DFT results

Calculations on Ga₃TiSn₂N₂ (P3m1) (keeping the Sc₃TiSn₂N₂ lattice) with r²SCAN yield an electronic DOS in a window of about ±0.2 eV centered on the Fermi energy of 0.312 states/eV per atom.
With TPSS, we obtain for Ag₃Pd₃Sn₂ (R3m) an electronic DOS in a window of about ±0.2 eV centered on the Fermi energy of 0.332 states/eV per atom.
Calculations on Sn₂Se₃ (R-3m) with r²SCAN yield an electronic DOS in a window of about ±0.2 eV centered on the Fermi energy of 0.343 states/eV per atom.
With vdW-DF3-opt2, we obtain for AsTe (Fm-3m) an electronic DOS in a window of about ±0.2 eV centered on the Fermi energy of 0.521 states/eV per atom and a mean magnitude of the group velocity on the Fermi surface of 15.27 10⁵ m/s.
Calculations on Hf₃Rh₂PdAl₃ (P-62m) with r²SCAN yield an electronic DOS in a window of about ±0.2 eV centered on the Fermi energy of 0.431 states/eV per atom.
With GGA-PBEsol, we obtain for NbRuCu (I4mm) an electronic DOS in a window of about ±0.2 eV centered on the Fermi energy of 0.727 states/eV per atom, a mean magnitude of the group velocity on the Fermi surface of 2.080 10⁵ m/s, a Hill shear modulus of 59.58 GPa, an isotropic Young's modulus in the Voigt–Reuss–Hill (VRH) scheme of 163.9 GPa, a stiffness matrix element C11 of 259.6 GPa and a stiffness matrix element C12 of 238.2 GPa.
With r²SCAN, we obtain for Ag₅Ge (R32) an electronic DOS in a window of about ±0.2 eV centered on the Fermi energy of 0.281 states/eV per atom, a Hill shear modulus of 18.38 GPa, an isotropic Young's modulus in the Voigt–Reuss–Hill (VRH) scheme of 51.94 GPa, a stiffness matrix element C11 of 123.3 GPa, a stiffness matrix element C12 of 98.81 GPa and a stiffness matrix element C13 of 75.75 GPa.
With r2SCAN+D3(BJ), we obtain for TaSn₂SSe₅ (P3m1) (ε_biax = -1.5% in the (0001) plane) an electronic DOS in a window of about ±0.2 eV centered on the Fermi energy of 0.251 states/eV per atom, a strain energy per atom of 5.463 meV atom⁻¹ and a mean in-plane normal stress in the tension-positive convention of -2.441 GPa.
With DFT-LDA, we obtain for AuGaSe₂ (C2/m) (keeping the AuAlSe₂ lattice) an electronic DOS in a window of about ±0.2 eV centered on the Fermi energy of 0.082 states/eV per atom.
With TM, we obtain for Mo₂In₂C (P6₃/mmc) an electronic DOS in a window of about ±0.2 eV centered on the Fermi energy of 0.472 states/eV per atom.
With HSE, we obtain for gamma-TiAl (+3% shear, axes [110] and [001]) an electronic DOS in a window of about ±0.2 eV centered on the Fermi energy of 0.554 states/eV per atom, a mean magnitude of the group velocity on the Fermi surface of 5.428 10⁵ m/s, a strain energy per atom of 5.797 meV atom⁻¹ and a shear component of the stress tensor of 3.854 GPa.
With LAK, we obtain for RhSn₂ (I4/mcm) (ε_biax = +2% in the (001) plane) an electronic DOS in a window of about ±0.2 eV centered on the Fermi energy of 0.362 states/eV per atom and a mean in-plane normal stress in the tension-positive convention of 3.712 GPa.
With r2SCAN+rVV10, we obtain for YFeB (P4/nmm) (+3% biaxial strain parallel to (001), zero out-of-plane strain) (remark: doubtful: it relaxed to a cell whose proportions differ from the given one's by over 8%) an electronic DOS in a window of about ±0.2 eV centered on the Fermi energy of 0.618 states/eV per atom, a spin polarisation near the Fermi level of -28.43 %, a largest local spin magnetic moment μ_spin of 1.769 μ_B, a strain energy per atom of 21.60 meV atom⁻¹ and a mean in-plane normal stress in the tension-positive convention of 7.138 GPa.
Calculations on Co₂GaGe (Fm-3m) (+1.5% strain applied along the [111] axis) with SCAN+rVV10 yield an electronic DOS in a window of about ±0.2 eV centered on the Fermi energy of 0.323 states/eV per atom, a mean magnitude of the group velocity on the Fermi surface of 6.140 10⁵ m/s, a spin polarisation near the Fermi level of 18.69 % and a largest local spin magnetic moment μ_spin of 0.824 μ_B.
With rVV10, we obtain for TaTi₂Se₆ (C2/m) (ε_biax = -2.4% in the (001) plane) an electronic DOS in a window of about ±0.2 eV centered on the Fermi energy of 0.466 states/eV per atom, a strain energy per atom of 5.482 meV atom⁻¹ and a mean in-plane normal stress in the tension-positive convention of -1.518 GPa.
Calculations on Ta₂As₂P (Cm) with rMS-RPBEl yield an electronic DOS in a window of about ±0.2 eV centered on the Fermi energy of 0.555 states/eV per atom.
Calculations on Mn2Ir3Ge (P-3m1) (at 6 GPa) with GGA-PBEsol yield an electronic DOS in a window of about ±0.2 eV centered on the Fermi energy of 0.435 states/eV per atom, a Hill shear modulus of 102.8 GPa, an isotropic Young's modulus in the Voigt–Reuss–Hill (VRH) scheme of 274.2 GPa, a stiffness matrix element C11 of 441.5 GPa, a stiffness matrix element C12 of 212.1 GPa and a stiffness matrix element C13 of 170.8 GPa.
Calculations on C54 TiGe₂ (Fddd) with DFT-LDA yield an electronic DOS in a window of about ±0.2 eV centered on the Fermi energy of 0.350 states/eV per atom.
With r²SCAN, we obtain for Nb3Au (Pm-3n) (+1.5% biaxial strain in the (111) plane) an electronic DOS in a window of about ±0.2 eV centered on the Fermi energy of 1.411 states/eV per atom, a strain energy per atom of 4.152 meV atom⁻¹ and a mean in-plane normal stress in the tension-positive convention of 2.905 GPa.
Calculations on Ru₇Pt (Fmm2) (-1% strain applied along the [010] axis) with r²SCAN yield an electronic DOS in a window of about ±0.2 eV centered on the Fermi energy of 0.837 states/eV per atom, a strain energy per atom of 2.697 meV atom⁻¹ and a tension-positive uniaxial stress of -6.017 GPa.
Calculations on Zr3Pd2PtIn3 (P-62m) (on the lattice of Ti3Pd2PtIn3) with DFT-LDA (remark: doubtful) yield an electronic DOS in a window of about ±0.2 eV centered on the Fermi energy of 0.653 states/eV per atom.
Calculations on TiV₅C₄ (P4/m) with DFT-LDA yield an electronic DOS in a window of about ±0.2 eV centered on the Fermi energy of 0.542 states/eV per atom.
With GGA-PBEsol, we obtain for AgMn₂GaTe₄ (I-42m) (remark: not the ground state) an electronic DOS in a window of about ±0.2 eV centered on the Fermi energy of 0.201 states/eV per atom, a spin polarisation near the Fermi level of -12.57 % and a largest local spin magnetic moment μ_spin of 4.166 μ_B.
Calculations on Cr₃W₃Ge₂ (R32) (keeping the V₃Cr₃Ge₂ lattice) with GGA-PBEsol yield an electronic DOS in a window of about ±0.2 eV centered on the Fermi energy of 0.549 states/eV per atom.
Calculations on GeSn₆C (R3m) with HSE yield an electronic DOS in a window of about ±0.2 eV centered on the Fermi energy of 0.215 states/eV per atom.
Calculations on Sn₃S₂Te₄ (P3m1) with HSE06+D3(BJ) yield an electronic DOS in a window of about ±0.2 eV centered on the Fermi energy of 0.120 states/eV per atom.
With AM05, we obtain for AgLaPt₂Al₂ (P-3m1) (keeping the MgLaPt₂Al₂ lattice) an electronic DOS in a window of about ±0.2 eV centered on the Fermi energy of 0.541 states/eV per atom.
Calculations on NbMnIn (P6₃/mmc) with HISS yield an electronic DOS in a window of about ±0.2 eV centered on the Fermi energy of 0.362 states/eV per atom and a largest local spin magnetic moment μ_spin of 4.123 μ_B.
Calculations on Ba₂ZnAl (Imm2) with HSE (remark: doubtful: the k-mesh, or the interpolation on it, may be too coarse) yield an electronic DOS in a window of about ±0.2 eV centered on the Fermi energy of 0.492 states/eV per atom and a mean magnitude of the group velocity on the Fermi surface of 4.448 10⁵ m/s.
Calculations on Ni₃AgIn₂Bi (Cm) with GGA-PBEsol yield an electronic DOS in a window of about ±0.2 eV centered on the Fermi energy of 0.591 states/eV per atom.
Calculations on Nb5W (Cmmm) with optB88-vdW yield an electronic DOS in a window of about ±0.2 eV centered on the Fermi energy of 1.281 states/eV per atom.
With vdW-DF-cx, we obtain for TaPt₂S₄Te₂ (C2/m) (ε_biax = +4.5% in the (001) plane) an electronic DOS in a window of about ±0.2 eV centered on the Fermi energy of 0.536 states/eV per atom.